First-principles data

rev-vdW-DF2 gives a (112̄0)-oriented surface of rhombohedral Hf₂CSb in R3̄m, #166 (t_film = 5.1 Å) (remark: doubtful: it includes the strain energy of another functional's geometry) a surface formation energy of 2.01 J m-2.

SevenNet-0 (machine-learned potential) gives a (110)-oriented surface of orthorhombic Mg₂Y₂Cu in Ibam, #72 (t_film = 11.5 Å) a surface formation energy of 0.58 J m-2.